First-principles data

## gaseous TaCl5(SMe2)⁺, doublet, in loosely held pieces, cation of: pentachloro(dimethyl sulfide)tantalum
ωB97X-D3(BJ) results
remark: DFT may falsely share the charge between the ion's pieces
shortest d(Ta–Cl): 2.239 Å
r(Ta-S): 4.018 Å

## gaseous TaCl4(NHtBu)⁺, doublet, cation of: (tert-butylamido)tetrachlorotantalum
ωB97X-D3(BJ) results
remark: the ion is at best metastable
shortest central atom–ligand distance d(Ta–Cl): 2.216 Å
maximum centre-to-ligand Ta–Cl distance: 2.292 Å
r(Ta-N): 2.147 Å
narrowest Cl–Ta–Cl angle: 97 °
max. bond angle Cl-Ta-Cl: 156 °
minimum Cl-Ta-N angle: 78 °

## gaseous TaCl4(NHiPr)
PBE0-D3(BJ) results
shortest Ta-Cl bond in the coordination sphere of the central atom: 2.294 Å
longest Ta–Cl distance from central atom to ligand: 2.331 Å
Ta-N bond length (central atom to ligand): 1.926 Å
central Ta atomic charge from intrinsic atomic orbitals: 1.38 e
q_Bader(Ta), central atom: 2.64 e

## gaseous TaCl4(OSiMe3)⁺, doublet, in loosely held pieces, cation of: tetrachloro(trimethylsiloxo)tantalum
ωB97X-D3(BJ) results
shortest d(Ta–Cl): 2.227 Å
r(Ta-O): 1.847 Å